Computed values

WFe2Ni (I-4m2), (100) surface, 5.4 Å film
functional: HSE06
work function: 4.3 eV